Calculated properties

Formula & Space group & Theory & Net magnetic moment [μB/atom] \\
\hline
ZrNiAl2 & Cmcm & r2SCAN & 0.0 \\
LaScS4 & P21 & r2SCAN+rVV10 & 0.0 \\
CeWFeB6 & Imm2 & r2SCAN & 0.0 \\
Ca2PdCuAs2 & P-6m2 & r2SCAN & 0.0 \\
BiGaO3 & Cm & optB86b-vdW & 0.0 \\
GaAsO3 & Pnma & r2SCAN+rVV10 & 0.0 \\
NaSeO3 & P21/m & r2SCAN & 0.0 \\
Ba2NH & R-3m & r2SCAN+rVV10 & 0.0 \\
V2O3(OH) & Pmc21 & r2SCAN+U & 0.4 \\
Na3TaO4 & P2/c & r2SCAN & 0.0 \\
Bi2O2(TeO3) & P21 & r2SCAN+D3 & 0.0 \\
YbPt3 & Pm-3m & PBE & 0.2 \\